Calculated properties

monoclinic SbGaS2Te [Cc], substitutional selenium on the tellurium site (Se_Te), site fraction 1/6 by PBEsol -> unit-cell edge length a 10.44 Å, unit cell dimension b 9.061 Å, c 7.142 Å, average nearest-neighbor distance at the doped site 2.379 Å, per-atom volume change ΔV/V_0 1.133 %